Calculated properties

Within our DFT code (r²SCAN), Ge, doped with 10^20.07 cm⁻³ Ga, grown at 800 °C is found to have a log10 of the holes per cm³ of 20.07, a log10 of the solubility per cm³ of 20.88 and a supersaturation of -0.608 eV.
BAs, doped with 10^19.15 cm⁻³ Be, grown at 900 °C with anion share 0.5 was studied in VASP (PBEsol with hybrid band edges), where its log10 of the holes per cm³ equals 19.15, its acceptor level equals 0.0474 eV and its supersaturation equals -0.0338 eV.